- bare α-Al2O3(0001), ordered monolayer of the phosphonic acid C4H11O3P (R-PO(OH)2 → RPO3H* + H*, R = butyl, H* on a surface anion), 2.56 molecules per nm², 1 per cell: rev-vdW-DF2 (remark: this kind of calculation missed its lab check; such tilts were far too large; protons moved, so the layer isn't quite the equation's product; includes a rearrangement of the surface) tilt of the tails from the surface normal 37 degrees
- TaSi2 (space group P6222), Si on Ta's site at the stacking fault on (0001), with a shift of 1/6[2-1-10]: PBEsol on r2SCAN geometries (remark: not checked against measurements; a lower structure may be missing) segregation energy (on the site nearest the fault plane, negative if bound) -0.040 eV
- gas-phase reaction La(NH2)3 → La(NH2)2 + NH2: ωB97M(2)//PBE0-D3(BJ) (remark: not checked against measurements) bond dissociation enthalpy at 298 K 386.0 kJ/mol
- short-circuited Ru(0001)/Hf0.5Zr0.5O2(111)/Ru(0001) capacitor with a polar Pca2_1 film, 6 cation planes thick, ordered alloy, hcp Ru strained to fit the film, abrupt single-domain model, polarization counted from cubic fluorite, with Y in place of all the outermost cations and 1/2 O removed for each outermost cation at its top interface, polarized away from the top interface: HSE06 band edges on the r2SCAN+rVV10 line-up (remark: this method missed its lab check) electron barrier (interface that the polarization points away from) 2.96 eV, electron barrier (interface that the polarization points toward) 2.42 eV, hole barrier (interface that the polarization points away from) 2.78 eV, hole barrier (interface that the polarization points toward) 3.32 eV
- the reaction RuF2* + H* → RuF* + HF* on Ru(0001): harmonic transition-state theory on rev-vdW-DF2 (remark: this method missed its lab check on barriers; a lower path, on which other bonds change too, may exist) log10 of the forward rate constant in s⁻¹ (200 °C, per site at unit coverages) 2.5, log10 of the forward rate constant in s⁻¹ (300 °C, per site at unit coverages) 4.5, log10 of the forward rate constant in s⁻¹ (400 °C, per site at unit coverages) 6.0
- NiCl2(s) (space group R-3m), etch reaction NiCl2(s) + H2O(g) → NiCl(OH)(g) + HCl(g): r2SCAN+rVV10 overall reaction energy per atom removed 3.42 eV
- one In atom on free-standing single-layer h-BN with a tetravacancy (one N and its three neighbours) having 6 H-terminated rim atoms, one H each: HSE06+rVV10 on r2SCAN+rVV10 geometries (remark: not checked against measurements) barrier to pass through the sheet from where it lands 1.72 eV
- surface-bound CH3F on PtSi (011) in the b < a < c axis setting, Si-terminated: rev-vdW-DF2 (remark: this method missed its lab check) adsorption energy (negative if bound) -0.21 eV, formation energy (against CH4(g), HF(g) and H2(g)) 0.90 eV